C₂CsCu [P4₂/mmc], +0.75% uniaxial strain along [110]
functional: MS-B86bl
V/N: 30.0 A^3/atom

N₂Ti₃Zr [Amm2]
functional: HISS
V/N: 12.9 A^3/atom

CdPb₃Te₄ [Pmm2]
functional: r2SCAN
density: 7.624 g cm⁻³
mean distance to the closest neighbouring atom: 3.067 Å
lattice constant a: 4.599 Å
b-axis lattice constant: 12.73 Å
c: 4.630 Å
mean bond length between the Pb site and its 4 nearest neighbours: 3.210 Å

K3F2Br [Immm], +4.5% uniaxial strain along [100]
functional: SevenNet-0 (machine-learned potential)
V/N: 27.2 A^3/atom